Calculated properties

DFT (r2SCAN) predicts that Na$_2$TiOS$_2$ [No. 14] has an energy separation between the two highest valence bands of 0.00 eV.

DFT (r2SCAN) gives ThRu4P12 [Im-3] an energy separation between the two highest valence bands of 0.85 eV.

DFT (r2SCAN) gives CaGa$_2$S$_4$ [No. 70] an energy separation between the two highest valence bands of 0.00 eV.

DFT (r2SCAN) predicts that BaCuTeF [No. 129] has an energy separation between the two highest valence bands of 0.00 eV.